At the r2SCAN+rVV10 level, rhombohedral NaBe4P3 (R-3m) (remark: without LO-TO splitting) shows a highest optical phonon frequency at Γ of 688 cm⁻¹.